Calculated properties

r2SCAN with semicore states gives an O atom (bonded to 1 Ga and 2 Zn at 1.80 to 1.91 Å) in a-GaZnO (Ga:Zn = 1:5) (defect-free, quenched sample 3) (remark: such values missed their lab check; a learned potential made the glass; the sign means little, as η is near 1) a ¹⁷O quadrupole coupling constant (C_Q) of -4.44 MHz.
HSE06 on r2SCAN geometries predicts that an O atom (bonded to 2 In, 1 Ga and 1 Zn; to 2 In and 1 Ga without the defect; 2.99 Å from the defect) at an O vacancy holding two H (charge 0; as two H on metals; the missing O was bonded to 2 In and 2 Zn; nearest metals In at 2.0 Å, Zn at 2.0 Å, Zn at 2.2 Å, In at 2.7 Å and Ga at 3.3 Å) in amorphous InGaZnO₄ quenched at 3 K/ps (remark: such values missed their lab check; a learned potential made the glass) has a ¹⁷O quadrupole coupling constant (C_Q) of -2.68 MHz.
LAK on r2SCAN geometries gives an O atom (bonded to 3 Ga; 3.81 Å from the defect) at interstitial H (charge -1; as a hydroxyl; nearest metals Ga at 2.4 Å, Ga at 2.5 Å, Ga at 2.6 Å, Ga at 3.1 Å and Ga at 3.2 Å) in amorphous Ga-Zn oxide (Ga:Zn = 5:1) (remark: such values missed their lab check; a learned potential made the glass; metals trap two of the electrons; includes a lasting rearrangement of the glass) a ¹⁷O quadrupole coupling constant (C_Q) of 5.87 MHz.
r²SCAN predicts that an O atom (bonded to 2 In and 2 Zn; 2.77 Å from the defect) at an O vacancy holding one H (charge +1; as H on metal; the missing O was bonded to 2 In and 2 Zn; nearest metals Zn at 1.9 Å, In at 2.1 Å, In at 2.2 Å, Zn at 2.7 Å and Zn at 3.4 Å) in a-InZnO (In:Zn = 1:2) (remark: such values missed their lab check; a learned potential made the glass; includes a lasting rearrangement of the glass) has a ¹⁷O quadrupole coupling constant (C_Q) of 2.67 MHz and an electric field gradient asymmetry parameter of 0.75.
LAK on r2SCAN geometries predicts that an O atom (bonded to 2 In and 1 Ga; 3.47 Å from the defect) at an O vacancy (charge 0; the missing O was bonded to 1 In, 1 Ga and 2 Zn; nearest metals Ga at 1.7 Å, Zn at 2.0 Å, In at 2.4 Å, Zn at 2.5 Å and Ga at 3.2 Å) in amorphous mixed oxide of indium, gallium and zinc in the atomic proportions 3:2:1 (remark: such values missed their lab check; a learned potential made the glass) has a ¹⁷O quadrupole coupling constant (C_Q) of 3.28 MHz.
LAK on r2SCAN geometries predicts that an O atom (bonded to 1 In and 2 Ga; 2.77 Å from the defect) at interstitial H (charge +1; as a hydroxyl; nearest metals Ga at 2.4 Å, In at 2.5 Å, Ga at 2.5 Å, Ga at 2.8 Å and Ga at 3.0 Å) in amorphous In-Ga-Zn oxide (In:Ga:Zn = 2:3:1) (remark: such values missed their lab check; a learned potential made the glass; includes a lasting rearrangement of the glass) has a ¹⁷O quadrupole coupling constant (C_Q) of 5.03 MHz.
HSE06 on r2SCAN geometries predicts that an O atom (bonded to 2 Ga and 1 Zn; 3.10 Å from the defect) at interstitial H (charge +1; as a hydroxyl; nearest metals Zn at 2.5 Å, Ga at 2.5 Å, Zn at 2.5 Å, Zn at 2.6 Å and Ga at 2.8 Å) in a-GaZnO (Ga:Zn = 1:1) (remark: such values missed their lab check; a learned potential made the glass; includes a lasting rearrangement of the glass; the sign means little, as η is near 1) has a ¹⁷O quadrupole coupling constant (C_Q) of -4.62 MHz.
r²SCAN predicts that an O atom (bonded to 1 In and 2 Ga; 3.56 Å from the defect) at an O vacancy (charge +2; the missing O was bonded to 3 Ga; nearest metals Ga at 2.1 Å, Ga at 2.4 Å, Ga at 3.0 Å, Ga at 3.1 Å and Ga at 3.6 Å) in a-InGaO (In:Ga = 1:5) (remark: such values missed their lab check; a learned potential made the glass; includes a lasting rearrangement of the glass; the sign means little, as η is near 1) has a ¹⁷O quadrupole coupling constant (C_Q) of -4.70 MHz and an electric field gradient asymmetry parameter of 1.
LAK on r2SCAN geometries gives an O atom (bonded to 3 Ga at 1.84 to 2.00 Å) in a-InGaO (In:Ga = 1:2) (defect-free, quenched sample 5) (remark: such values missed their lab check; a learned potential made the glass) a ¹⁷O quadrupole coupling constant (C_Q) of 4.78 MHz.
HSE06 on r2SCAN geometries gives an O atom (bonded to 4 In; to 3 In without the defect; 3.76 Å from the defect) at interstitial H (charge -1; as a hydroxyl; nearest metals In at 2.5 Å, In at 2.6 Å, In at 2.7 Å, In at 2.8 Å and In at 2.9 Å) in amorphous In₂O₃ (a-In₂O₃) (remark: such values missed their lab check; a learned potential made the glass; it may ionize in a larger cell; metals trap two of the electrons, and in HSE06 such forms are almost never as stable as charge +1; includes a lasting rearrangement of the glass) a ¹⁷O quadrupole coupling constant (C_Q) of 3.24 MHz.
LAK on r2SCAN geometries gives an O atom (bonded to 1 Ga and 3 Zn; 3.49 Å from the defect) at an O vacancy with one H 2.6 Å away (charge -1; as H on metal; the missing O was bonded to 4 Zn; the metals nearest to the vacant site are Zn at 1.5 Å, Zn at 1.6 Å, Zn at 1.8 Å, Zn at 2.1 Å and Zn at 3.5 Å) in a-GaZnO (Ga:Zn = 1:2) (remark: such values missed their lab check; a learned potential made the glass; metals trap two of the electrons, and in HSE06 such forms are almost never as stable as charge +1) a ¹⁷O quadrupole coupling constant (C_Q) of -3.46 MHz.
LAK on r2SCAN geometries gives an O atom (bonded to 1 In and 2 Ga; 3.27 Å from the defect) at an O vacancy holding one H (charge +1; as H on metal; the missing O was bonded to 3 Ga; nearest metals Ga at 1.7 Å, Ga at 2.0 Å, Ga at 2.3 Å, Ga at 3.3 Å and In at 3.5 Å) in a-InGaO (In:Ga = 1:1) (remark: such values missed their lab check; a learned potential made the glass) a ¹⁷O quadrupole coupling constant (C_Q) of 5.24 MHz.
r²SCAN predicts that an O atom (neighbours In at 2.06 Å (which has 5 O), In at 2.08 Å (5 O), In at 2.09 Å (4 O); 2.54 Å from the defect) at an O vacancy with one H 3.3 Å away (charge -1; as H on metal; the missing O was bonded to 3 In and 1 Zn; the metals nearest to the vacant site are In at 1.8 Å, In at 1.9 Å, In at 2.0 Å, In at 3.4 Å and In at 3.5 Å) in a-InZnO (In:Zn = 2:1) (remark: such values missed their lab check; a learned potential made the glass; metals trap two of the electrons, and in HSE06 such forms are almost never as stable as charge +1) has a ¹⁷O quadrupole coupling constant (C_Q) of 5.29 MHz and an electric field gradient asymmetry parameter of 0.16.
HSE06 on r2SCAN geometries gives an O atom (of a hydroxyl; neighbours Zn at 1.99 Å (which has 5 O), Zn at 2.03 Å (4 O), Zn at 2.15 Å (5 O); H at 0.967 Å; 0.97 Å from the defect) at interstitial H (charge +1; as a hydroxyl; nearest metals Zn at 2.2 Å, Zn at 2.3 Å, Zn at 2.5 Å, Zn at 2.8 Å and Zn at 2.9 Å) in a-InZnO (In:Zn = 1:5) (remark: such values missed their lab check; a learned potential made the glass) a ¹⁷O quadrupole coupling constant (C_Q) of -7.19 MHz and an electric field gradient asymmetry parameter of 0.15.
LAK on r2SCAN geometries predicts that an O atom (bonded to 1 In, 2 Ga and 1 Zn; to 2 Ga and 1 Zn without the defect; 3.96 Å from the defect) at an O vacancy holding two H (charge +2; as one H on metal and a hydroxyl; the missing O was bonded to 3 In and 1 Zn; nearest metals In at 2.0 Å, Zn at 2.3 Å, In at 2.4 Å, In at 2.8 Å and Zn at 2.8 Å) in amorphous mixed oxide of indium, gallium and zinc in the atomic proportions 2:1:3 (remark: such values missed their lab check; a learned potential made the glass) has a ¹⁷O quadrupole coupling constant (C_Q) of 2.61 MHz.
LAK on r2SCAN geometries predicts that an O atom (bonded to 3 Ga; 3.84 Å from the defect) at an O vacancy holding one H (charge +1; as H on metal; the missing O was bonded to 3 Ga; nearest metals Ga at 1.9 Å, Ga at 2.2 Å, Ga at 2.6 Å, Ga at 2.7 Å and Ga at 2.9 Å) in amorphous Ga₂O₃ (a-Ga₂O₃) (remark: such values missed their lab check; a learned potential made the glass) has a ¹⁷O quadrupole coupling constant (C_Q) of 4.83 MHz.
HSE06 on r2SCAN geometries gives an O atom (bonded to 3 In; 3.28 Å from the defect) at interstitial H (charge -1; as H on metal; nearest metals In at 1.9 Å, In at 2.0 Å, Zn at 2.7 Å, In at 3.2 Å and In at 3.4 Å) in a-InZnO (In:Zn = 5:1) (remark: such values missed their lab check; a learned potential made the glass; usually not the lowest form at this charge) a ¹⁷O quadrupole coupling constant (C_Q) of 5.80 MHz.
HSE06 on r2SCAN geometries gives an O atom (bonded to 1 In and 3 Zn; 2.18 Å from the defect) at an O vacancy holding two H (charge 0; as two H on metals; the missing O was bonded to 1 In and 3 Zn; nearest metals In at 2.0 Å, Zn at 2.1 Å, Zn at 2.1 Å, Zn at 2.3 Å and In at 3.3 Å) in a-InZnO (In:Zn = 1:3) (remark: such values missed their lab check; a learned potential made the glass) a ¹⁷O quadrupole coupling constant (C_Q) of -1.65 MHz.
HSE06 on r2SCAN geometries gives an O atom (bonded to 1 Ga and 3 Zn; 3.39 Å from the defect) at an O vacancy holding one H (charge +1; as H on metal; the missing O was bonded to 4 Zn; nearest metals Zn at 2.0 Å, Zn at 2.0 Å, Zn at 2.9 Å, Zn at 2.9 Å and Zn at 3.3 Å) in amorphous mixed oxide of indium, gallium and zinc in the atomic proportions 1:3:6 (remark: such values missed their lab check; a learned potential made the glass) a ¹⁷O quadrupole coupling constant (C_Q) of 3.19 MHz.
LAK on r2SCAN geometries predicts that an O atom (bonded to 2 In, 1 Ga and 1 Zn; 3.93 Å from the defect) at interstitial H (charge +1; as a hydroxyl; nearest metals In at 2.6 Å, In at 2.6 Å, Zn at 2.7 Å, In at 2.8 Å and In at 3.3 Å) in amorphous mixed oxide of indium, gallium and zinc in the atomic proportions 10:1:1 (remark: such values missed their lab check; a learned potential made the glass) has a ¹⁷O quadrupole coupling constant (C_Q) of -3.18 MHz.
r²SCAN gives an O atom (neighbours Ga at 1.80 Å (which has 4 O), Ga at 1.83 Å (5 O); 2.92 Å from the defect) at an O vacancy holding one H (charge -1; as H on metal; the missing O was bonded to 3 Ga; nearest metals Ga at 1.7 Å, Ga at 1.7 Å, Ga at 1.7 Å, Ga at 3.5 Å and Ga at 3.7 Å) in amorphous mixed oxide of indium, gallium and zinc in the atomic proportions 1:4:1 (remark: such values missed their lab check; a learned potential made the glass; metals trap two of the electrons, and in HSE06 such forms are almost never as stable as charge +1) a ¹⁷O quadrupole coupling constant (C_Q) of -7.50 MHz and an electric field gradient asymmetry parameter of 0.18.
LAK on r2SCAN geometries gives an O atom (bonded to 2 Ga and 2 Zn; 2.95 Å from the defect) at an O vacancy holding one H (charge -1; as H on metal; the missing O was bonded to 3 Ga; nearest metals Ga at 1.2 Å, Ga at 1.8 Å, Ga at 2.8 Å, Ga at 2.9 Å and Zn at 3.5 Å) in amorphous Ga-Zn oxide (Ga:Zn = 2:1) (remark: such values missed their lab check; a learned potential made the glass; metals trap two of the electrons) a ¹⁷O quadrupole coupling constant (C_Q) of 1.57 MHz.
r2SCAN with semicore states gives an O atom (bonded to 3 In and 1 Zn at 2.11 to 2.18 Å) in amorphous mixed oxide of indium, gallium and zinc in the atomic proportions 4:1:1 (defect-free, quenched sample 7) (remark: such values missed their lab check; a learned potential made the glass) a ¹⁷O quadrupole coupling constant (C_Q) of -1.60 MHz.
r2SCAN with semicore states predicts that an O atom (bonded to 2 In and 2 Ga at 2.03 to 2.25 Å) in amorphous In-Ga oxide (In:Ga = 2:1) (defect-free, quenched sample 4) (remark: such values missed their lab check; a learned potential made the glass; the sign means little, as η is near 1) has a ¹⁷O quadrupole coupling constant (C_Q) of 1.09 MHz.
HSE06 on r2SCAN geometries gives an O atom (bonded to 3 In; 3.68 Å from the defect) at an O vacancy (charge +2; the missing O was bonded to 4 In; nearest metals In at 2.2 Å, In at 2.4 Å, In at 2.7 Å, In at 2.7 Å and In at 3.3 Å) in a-InGaO (In:Ga = 3:1) (remark: such values missed their lab check; a learned potential made the glass; includes a lasting rearrangement of the glass) a ¹⁷O quadrupole coupling constant (C_Q) of 6.31 MHz.
LAK on r2SCAN geometries gives an O atom (bonded to 4 Zn; 2.88 Å from the defect) at an O vacancy holding two H (charge 0; as two H on metals; the missing O was bonded to 3 In; nearest metals In at 1.9 Å, In at 2.3 Å, In at 2.4 Å, Zn at 3.2 Å and Zn at 3.3 Å) in a-InZnO (In:Zn = 1:1) (remark: such values missed their lab check; a learned potential made the glass; includes a lasting rearrangement of the glass) a ¹⁷O quadrupole coupling constant (C_Q) of 2.78 MHz.
HSE06 on r2SCAN geometries gives an O atom (bonded to 2 In, 1 Ga and 1 Zn; 3.65 Å from the defect) at interstitial H (charge -1; as H on metal; nearest metals Ga at 1.6 Å, In at 2.2 Å, Zn at 2.6 Å, Zn at 2.7 Å and Ga at 3.6 Å) in amorphous mixed oxide of indium, gallium and zinc in the atomic proportions 1:1:2 (remark: such values missed their lab check; a learned potential made the glass; usually not the lowest form at this charge; includes a lasting rearrangement of the glass) a ¹⁷O quadrupole coupling constant (C_Q) of 2.96 MHz.
r²SCAN gives an O atom (bonded to 1 In and 2 Zn; 2.65 Å from the defect) at an O vacancy holding one H (charge -1; as H on metal; the missing O was bonded to 2 In and 1 Ga; nearest metals Ga at 1.6 Å, In at 1.7 Å, In at 2.4 Å, Zn at 3.3 Å and Zn at 3.7 Å) in amorphous mixed oxide of indium, gallium and zinc in the atomic proportions 5:1:6 (remark: such values missed their lab check; a learned potential made the glass; it may ionize in a larger cell; metals trap two of the electrons, and in HSE06 such forms are almost never as stable as charge +1) a ¹⁷O quadrupole coupling constant (C_Q) of 3.86 MHz and an electric field gradient asymmetry parameter of 0.54.
HSE06 on r2SCAN geometries gives an O atom (bonded to 1 Ga and 3 Zn; 2.79 Å from the defect) at an O vacancy (charge +2; the missing O was bonded to 1 Ga and 3 Zn; nearest metals Ga at 1.8 Å, Zn at 2.0 Å, Zn at 2.3 Å, Zn at 2.5 Å and Ga at 2.9 Å) in amorphous mixed oxide of indium, gallium and zinc in the atomic proportions 1:1:4 (remark: such values missed their lab check; a learned potential made the glass) a ¹⁷O quadrupole coupling constant (C_Q) of -2.86 MHz.
HSE06 on r2SCAN geometries predicts that an O atom (bonded to 2 In, 1 Ga and 1 Zn; 3.08 Å from the defect) at interstitial H (charge -1; as a hydroxyl; nearest metals In at 2.3 Å, Zn at 2.3 Å, Zn at 2.6 Å, In at 2.7 Å and In at 2.8 Å) in amorphous In-Ga-Zn oxide (In:Ga:Zn = 3:1:1) (remark: such values missed their lab check; a learned potential made the glass; it may ionize in a larger cell; metals trap two of the electrons, and in HSE06 such forms are almost never as stable as charge +1) has a ¹⁷O quadrupole coupling constant (C_Q) of -2.54 MHz.